DFT results

| crystal | space group | method | remark | E_f [eV/atom] |
|---|---|---|---|---|
| NbW2MoS8 | #187 | PBEsol | doubtful: it includes the strain energy of another functional's geometry | -0.98 |
| CdHgTe2 | P-4m2 | r2SCAN+D3(BJ) | - | -0.36 |
| SnZrS2Te2 | #187 | rVV10 | - | -0.45 |
| HfNbAlC | #187 | PBE | doubtful: it includes the strain energy of another functional's geometry | -0.64 |